1. Ga₄Se₂Te₃S (space group P1, triclinic): BLYP conduction-band effective mass 0.17 mₑ